According to r2SCAN+rVV10, ZnSeBr (P2/m) has an in-plane electron effective mass of 0.57 m₀, an electron effective mass for density of states calculations of 0.81 m₀, a conduction-band effective DOS at 300 K of 1.8e+19 cm⁻³, a spacing of the two lowest CBs of 1.10 eV, a hole effective mass mp* of 0.63 m₀ and an in-plane effective mass of holes of 0.47 m₀.